First-principles data

* Cs2MgCdAg2S4 (space group C222): PBEsol mean electron mass 0.45 electron masses
* Zn5In2S8 (space group I-4m2, no. 119), +1.6% axial strain along [110] at fixed cross-section: HSE06 mean electron mass 0.20 electron masses
* C4Se6 (space group P2_1/c, no. 14), at p = 2 GPa: SG4 (remark: doubtful) mean electron mass 1.21 electron masses
* Pb3Cd2S5 (space group I4/mmm): r2SCAN+rVV10 mean electron mass 0.26 electron masses
* Zn3Se2Te (space group P3m1, no. 156): PBEsol mean electron mass 0.08 electron masses
* O1-NiO2 (space group P-3m1, no. 164), +1.6% axial strain along [1-100] at fixed cross-section: rVV10 (remark: doubtful: it relaxed to a cell whose proportions differ from the given one's by over 8%) mean electron mass 0.75 electron masses
* Li2GeCl4 (space group I4/mmm, no. 139), constrained to the Li2GeBr4 lattice: r2SCAN+rVV10 mean electron mass 0.30 electron masses
* InGaO3 (space group Cmc2_1, no. 36), (010)-plane biaxial strain: +2%: LAK mean electron mass 0.25 electron masses
* SiSn (space group P3m1, no. 156): PBEsol mean electron mass 0.13 electron masses
* SrCaPd2O6 (space group Amm2, no. 38), -2.4% axial strain along [010] at fixed cross-section: PBEsol (remark: doubtful) mean electron mass 1.49 electron masses
* MgO (space group Fm-3m, no. 225): r2SCAN+rVV10 mean electron mass 0.36 electron masses
* Al6Te2Se3S (space group P3m1, no. 156), (0001)-plane biaxial strain: +2%: r2SCAN+D3(BJ) mean electron mass 0.43 electron masses